First-principles data

| formula | space group | functional | result | experiment |
|---|---|---|---|---|
| Rb2Si4O9 | P6_3/m, hexagonal | r²SCAN | density 3.77 g/cm³; energy above competing phases 6 meV/atom; cohesive energy 5.90 eV/atom | Rb2Si4O9 (amorphous): density 2.862 g/cm³ |
| NiK2Te2 | Immm, orthorhombic | r2SCAN+rVV10 | formation energy -0.78 eV/atom | - |
| TaCdCaN3 | Cc, monoclinic | r2SCANh | calculated band gap 3.00 eV | - |
| CdMgGeO4 | Pnma, orthorhombic | HSE06 | calculated least direct gap 3.79 eV; calculated band gap with spin-orbit coupling 3.78 eV; density 5.20 g/cm³; energy above competing phases 2 meV/atom | - |
| CuPd3O4 | Pmna | r2SCAN+rVV10 | volume 11.9 Å³/atom | - |
| V2Ti2BeMgO8 | P2_1, monoclinic | r2SCAN+U | largest atomic moment 2.19 μB; magnetisation 0.00 T; lead of parallel spins over the best other order -6 meV per magnetic atom | - |
| Cu4AlSi | C2/m | r²SCAN | magnetic moment 0.00 μB/atom | - |
| AlTiMg2B8 | P6/mmm, hexagonal | r²SCAN | bulk modulus 185 GPa | - |